DFT results

crystal, system, theory, remark, result
low-cristobalite SiO2 (101) facet terminated by single silanols at 4.9/nm², "O atom (in C6H20HfN3O3Zr; bonded to Zr and Hf) of the adsorbed product of the step Zr-O-H* + Hf(NMe2)4 → Zr-O-Hf(NMe2)3* + HNMe2 (earlier: ZrCl4 binds at O-H and loses Cl as HCl, then H2O replaces the grafted group's Cl with OH, releasing HCl (three times)), coverage = 0.61/nm2", r²SCAN ΔSCF on r²SCAN+rVV10 geometries, "its lab check passed, but had no case like this; the product may have lower forms", "O 1s BE (vs. E_vac of the adsorbate-free surface, one-point calibration to experiment) 535.57 eV; ΔEB(O 1s) relative to the substrate line -2.41 eV; ΔBE_initial(O 1s) vs. substrate peak -1.15 eV; core-hole screening contribution to the O 1s BE shift relative to the substrate signal -1.26 eV"
(-111)-oriented monoclinic HfO2 after surface hydroxylation (2.3 × 10¹⁴ terminal and 2.3 × 10¹⁴ bridging OH groups/cm²), "surface O atom (bonded to 3 Hf, and to Hf of the adsorbate; 1.5 Å below the adsorbate-free surface's top heavy atom) beside the adsorbed product of the step O-HfCl3* + H2O → O-HfCl2(OH)* + HCl (earlier: HfCl4 binds at O-H and loses Cl as HCl), coverage = 0.76/nm2", PBEsol ΔSCF on r²SCAN+rVV10 geometries, "its lab check passed, but had no case like this; the product may have lower forms", "O 1s BE (vs. E_vac of the adsorbate-free surface, one-point calibration to experiment) 535.27 eV; ΔEB(O 1s) relative to the substrate line -0.08 eV"
bare a-Al2O3 surface, "surface O atom (bonded to 2 Al; 3.7 Å below the adsorbate-free surface's top heavy atom) beside reacted H2O (split into OH (on Al) and H (on O)), coverage = 0.90/nm2", PBEsol ΔSCF on r²SCAN+rVV10 geometries, "one small patch, and a learned potential made the glass; other products may be lower", "O 1s BE (vs. E_vac of the adsorbate-free surface, one-point calibration to experiment) 535.62 eV; ΔEB(O 1s) relative to the substrate line -1.27 eV"
"Mo(110), with half a layer of O in threefold hollows (2×1)", "surface O atom (bonded to 3 Mo, and to Ta of the adsorbate; 0.1 Å above the adsorbate-free surface's top heavy atom; one of 2 alike) beside reacted TaCl5 (split into Cl4Ta (on Mo and O) and Cl (on Mo)), coverage 0.89 per nm²", r²SCAN ΔSCF on r²SCAN+rVV10 geometries, "its lab check passed, but had no case like this; other products may be lower", "O 1s core-level binding energy (CLBE, Fermi-level reference, aligned to one measured peak) 531.13 eV"
bare W(110) slab, "O atom (in CO; bonded to C, and to W of the surface) of the adsorbed product of the step CoCp(CO)2 → Co(C5H5)(CO)* + CO*, coverage = 0.88/nm2", r²SCAN ΔSCF on r²SCAN+rVV10 geometries, "its lab check passed, but had no case like this; the product may have lower forms", "O 1s core-level binding energy (CLBE, Fermi-level reference, aligned to one measured peak) 530.98 eV"
bare a-InGaZnO4 surface, "surface O atom (bonded to H and 2 Ga; 0.4 Å below the adsorbate-free surface's top heavy atom) beside reacted EtSH (split into C2H5S (on Zn) and H (on O)), coverage = 0.86/nm2", r²SCAN ΔSCF on r²SCAN+rVV10 geometries, "its lab check passed, but had no case like this; one small patch, and a learned potential made the glass; other products may be lower", "O 1s BE (vs. E_vac of the adsorbate-free surface, one-point calibration to experiment) 539.16 eV; ΔEB(O 1s) relative to the substrate line 3.12 eV; ΔBE_initial(O 1s) vs. substrate peak 2.03 eV; core-hole screening contribution to the O 1s BE shift relative to the substrate signal 1.09 eV"
"bare Si(100), with buckled dimers (p(2×2))", "O atom (bonded to C, and to Si of the surface) of intact adsorbed acetylacetone (enol), coverage 0.85 per nm²", PBEsol ΔSCF on r²SCAN+rVV10 geometries, "at best metastable, as a reacted form is lower", "O 1s BE (vs. E_vac of the adsorbate-free surface, one-point calibration to experiment) 537.00 eV"
bare monoclinic-phase ZrO2 (-111) substrate, surface O atom (bonded to 4 Zr; 2.1 Å below the surface's top heavy atom; one of 6 alike), r²SCAN ΔSCF on r²SCAN+rVV10 geometries, "its lab check passed, but had no case like this", "O 1s ionization potential (IP, relative to vacuum, aligned to one experimental line) 535.05 eV; ΔEB(O 1s) relative to the substrate line -0.10 eV; ΔBE_initial(O 1s) vs. substrate peak -0.22 eV; core-hole screening contribution to the O 1s BE shift relative to the substrate signal 0.12 eV"
surface-hydroxylated anatase TiO2(001) (4.7 OH_t/nm²), "O atom (in C6H15O3Ti; bonded to C and Ti) of the adsorbed product of the step O-Ti(OiPr)3* + H2O → O-Ti(OH)(OiPr)2* + iPrOH (earlier: Ti(OiPr)4 binds at O-H and loses OiPr as iPrOH), coverage = 0.78/nm2", r²SCAN ΔSCF on r²SCAN+rVV10 geometries, "its lab check passed, but had no case like this; the real surface's full reconstruction is left out; the product may have lower forms", "O 1s BE (vs. E_vac of the adsorbate-free surface, one-point calibration to experiment) 536.61 eV; ΔEB(O 1s) relative to the substrate line 0.96 eV; ΔBE_initial(O 1s) vs. substrate peak 0.04 eV; core-hole screening contribution to the O 1s BE shift relative to the substrate signal 0.92 eV"
"fully oxygen-covered TiN(111), with the O adatoms extending the N sublattice and a third of them carrying H", "surface O atom (bonded to 3 Ti, and to Ti of the adsorbate; 0.1 Å above the adsorbate-free surface's top heavy atom) beside intact adsorbed TiCl4, coverage = 1.08/nm2", PBEsol ΔSCF on r²SCAN+rVV10 geometries, "its lab check passed, but had no case like this; an idealized termination", "O 1s core-level binding energy (CLBE, Fermi-level reference, aligned to one measured peak) 531.36 eV"
"Ir(111), with a quarter layer of O in fcc hollows (2×2)", "O atom (bonded to H and C, and to Ir of the surface; donating an H bond to O) of intact adsorbed acetylacetone (enol), coverage 0.98 per nm²", PBEsol ΔSCF on r²SCAN+rVV10 geometries, "its lab check passed, but had no case like this; a bond of the surface opens", "O 1s core-level binding energy (CLBE, Fermi-level reference, aligned to one measured peak) 531.60 eV"
bixbyite-phase In2O3 (111) surface after fluorination (3.4 × 10¹⁴ bridging F atoms/cm²), surface O atom (bonded to 4 In; 2.2 Å below the surface's top heavy atom; one of 3 alike), HSE06 ΔSCF on r²SCAN+rVV10 geometries, "its lab check passed, but had no case like this", "O 1s ionization potential (IP, relative to vacuum, aligned to one experimental line) 535.07 eV; ΔEB(O 1s) relative to the substrate line -0.29 eV"